Computed values

r2SCAN run on ScRu6Ga5 [No. 65] finished: saturation magnetic polarisation Js = 0.11 T, spin polarization at the Fermi level = -26 %
r2SCAN run on Dy2OsB6 [Pbam] finished: mean Bader basin volume V_Bader of Dy = 13.3 Å3, mean Bader basin volume V_Bader of Os = 16.0 Å3, mean Bader basin volume V_Bader of B = 8.9 Å3
r²SCAN+rVV10 run on Zr3Te4S2 [No. 156] finished: theoretical bandgap energy = 0.00 eV
r²SCAN+U run on NiAlTeO6 [No. 102] finished: largest on-site spin moment (sphere-integrated) = 1.03 μB, energy by which the best altermagnetic configuration is favored over the best non-altermagnetic one = -34 meV per magnetic atom
r2SCAN run on Ca3BeON2 [No. 123] finished: convex hull distance ΔE_hull = 10 meV atom⁻¹, cohesion energy = 4.94 eV per atom, mass per unit volume = 2.89 g cm⁻³
r²SCAN shifted to the HSE06 gap run on CsNaLiH3 [Cmcm] finished: direct optical absorption onset E_onset at 1 μm⁻¹ = 4.57 eV, theoretical absorption onset energy minus bandgap = 0.71 eV, direct optical absorption onset E_onset at 10 μm⁻¹ = 4.85 eV, direct absorption coefficient at 589 nm = 0.00 per μm, photovoltaic efficiency limit of a 0.5 μm film from direct optical transitions = 0.0 %
r²SCAN shifted to the HSE06 gap run on Pb2Hg4O(NO3)6 [No. 227] finished: long-wavelength index of refraction = 1.89, electronic dielectric constant = 3.56, refractive index at 589 nm = 1.94, Abbe no. = 23, direct optical absorption onset E_onset at 1 μm⁻¹ = 3.75 eV, theoretical absorption onset energy minus bandgap = 0.26 eV
r²SCAN+rVV10 run on ordered Ba0.75Sr0.25Po [No. 65] finished: average Bader charge of Ba = 1.37 e, average Bader charge of Sr = 1.48 e, average Bader charge of Po = -1.40 e
r2SCAN run on MnFeAlS4 [P4122] finished: Mn atomic magnetic moment μ(Mn) = 3.97 μB, Fe atomic magnetic moment μ(Fe) = -3.75 μB
r2SCAN run on Mg4In4Ga [No. 139] finished: plasma energy ħω_p = 7.25 eV, root-mean-square Fermi velocity = 11.2 ×10⁵ m/s, λ × ρ0 = 11.1 ×10⁻¹⁶ Ω m², ωp,min = 7.14 eV, max. plasma freq. = 7.47 eV, resistivity–mean free path product along the best axis = 10.2 ×10⁻¹⁶ Ω m²
r2SCAN run on TlGaF4 [No. 15] finished: formation enthalpy = -2.64 eV per atom
r²SCAN+rVV10 run on Nb2IrTe6 [C2/m] finished: n(Te 5p) per atom summed over filled states = 4.1, centre of gravity of the occupied Te 5p states with respect to the Fermi energy = -2.99 eV